Calculated properties

[a mean-field microkinetic model on optB88-vdW//rev-vdW-DF2 (worse than guessing on published processes)] thermal ALD of ScSi on Sc/Si-terminated ScSi(010) (axes c < a < b) from Sc(Me-amd)Cp2, then SiCl4, then H2, doses: 10 Pa for 2 s then 100 Pa for 10 s then 100 Pa for 10 s, with 5 s purges, Me-amd: N,N'-dimethylacetamidinate (remark: this model missed its lab check; the model has no silicide that is richer in Si; the precursor already loosens a ligand as it lands; the model has no sink for the precursor's carbon, so any that stays limits growth; some by-products' volatility is assumed; saturation is unsure, as dense layers rebuild the surface; no growth of ScSi, with solid C favoured; that may be false, as this functional puts deposition too far uphill): net areal density of Sc atoms added per cycle at 200 °C = 0.00 atoms/nm²
[a collision-limit estimate on r²SCAN-D4//PBE0-D3(BJ)] gas-phase reaction InH2(CF3) → InH2 + CF3 (remark: not checked against measurements): upper limit of log10 k∞ (k∞ in s⁻¹) at 400 °C = -1.2
[r²SCAN on HSE06 geometries] ordered Hf₀.₅Zr₀.₅O₂ (Pc), O vacancy defect next to a La-for-Zr substitution, polar orthorhombic phase, Hf and Zr in alternate (001) planes, charge 0, spin 1/2, on the O site with 1 Hf and 2 Zr at a mean 2.11 Å, about C1 symmetry, nucleus: O with 2 Zr at 2.11 to 2.34 Å and 2 Hf at 2.16 to 2.20 Å, 2.2 Å from the atom with the most spin (remark: in a test radical the isotropic part was over 25% off the all-electron value): isotropic hyperfine interaction with the oxygen-17 nucleus = -17.8 MHz, electron–nuclear dipolar coupling constant T for ¹⁷O (A∥ = A_iso + 2T) = -5.60 MHz
[RPBE on rescaled r²SCAN geometries (VASP)] gold (Fm3̄m), Be substituting for Au at the (111) coherent twin boundary (remark: not checked against measurements; a lower structure may be missing): segregation energy at the site closest to the fault plane (negative = bound) = 0.005 eV, segregation energy at the lowest-energy site near the fault (negative = bound) = -0.002 eV
[HISS] alpha-Al2O3 (R-3c), C on Al's site next to a vacancy of O, net spin 0 μB at charge +1 and 1 μB at charge 0, in a metastable form at charge 0 (remark: one charge is never the lowest (negative U); such values missed their lab check): free-to-bound emission linewidth at 0 K (electron capture in charge state +1) = 0.85 eV, full width at half maximum of the emission band at 0 K for hole capture at charge 0 = 0.87 eV
[r²SCAN+rVV10] SiO₂(101) (α-cristobalite, 4.9 single silanols/nm²), band of the bend of OH bonded to Si (mixed with the motion of the slab's own bonds; the lower in wavenumber of 2 such; one mode per cell) at the reacting site after the step O-H* + SiH2I2 → O-SiH2I* + HI, 1.6 nm² cell (remark: the product may have lower forms; less sure, as it couples to atoms that were held): fraction of the band's vibrational character from the assigned motion = 58 %
[LDA] SrZrO₃ (perovskite, 8 f.u. cell, 1 Si in place of Zr), stress-free, space group R-3, pseudocubic axes a ≤ b ≤ c (remark: the same calculation in PBEsol on the r2SCAN+rVV10 structure missed its lab check): ε_∞ along a = 4.62, electronic dielectric constant ε_∞ along b = 4.62, optical permittivity ε_∞ along c = 4.62
[PBE0-D3(BJ)/SMD//B3LYP-D4] aqueous cleavage of the B-O bond of [BF3-OH]⁻ by HF with H3O⁺, 3 further explicit waters, etchant at 1 mol/L, its parts already together, direct path with no adduct (remark: this method missed its lab check): ΔG of the reactant complex vs. separated reactants (25 °C) = -6.7 kJ/mol
[HISS + transition-state theory with r²SCAN prefactors] interstitial H in non-crystalline InGaZnO₄, 168-atom sample no. 4 (remark: a learned potential made the glass; the activation energy is too high, to judge by measurements): lg(D / cm² s⁻¹) at 100 °C for q = +1 = -21.9
[r²SCAN] hexagonal GaN (P63mc) with Zr substituting for 6.25% of the Ga atoms (2.7×10²¹ cm⁻³), periodic array of neutral dopants, at the undoped r2SCAN lattice, no spin-orbit coupling (remark: not checked against measurements; dopant states pin the Fermi level, so the carrier count is an estimate): mean energy of the lowest Zr d majority-channel level in the conduction band above the VB edge = 4.01 eV, bottom of the lowest majority-spin Zr d level in the conduction band, above the valence band edge = 3.88 eV, upper edge of the lowest majority-spin Zr d band in the conduction band, above the VBM = 4.12 eV, degree of filling of the lowest majority-spin zirconium d impurity level in the conduction band = 23 %, percentage of the lowest majority-spin Zr d level in the conduction band residing on Zr = 66 %
[DD-r²SCAN] silicon, O substitutional, net spin 0 μB at charge 0 and 1 μB at charge -1 (remark: it has rearranged away from the named sites; such values missed their lab check): relaxation energy in charge state 0, from the equilibrium geometry of charge state -1 = 0.12 eV, Huang-Rhys parameter for charge state 0, from the relaxed geometry of charge state -1 = 7.9, effective phonon frequency ħΩ for charge state 0 in the 0/-1 configuration coordinate diagram = 16 meV, relaxation energy in charge state -1, from the equilibrium geometry of charge state 0 = 0.14 eV, Huang-Rhys parameter for charge state -1, from the relaxed geometry of charge state 0 = 8.2, effective phonon frequency ħΩ for charge state -1 in the 0/-1 configuration coordinate diagram = 18 meV
[optB88-vdW on rev-vdW-DF2 geometries] clean Nb(110), ordered monolayer of the carboxylic acid C13H26O2 (R-COOH → RCOO* + ½ H2, R = dodecyl), 5.21 molecules per nm², 2 per cell (remark: not checked against measurements; a carboxylate has bent over, and binds through its carbon too): energy change per molecule on reaction of the gas with the uncoated surface (negative if energy is released) = -4.31 eV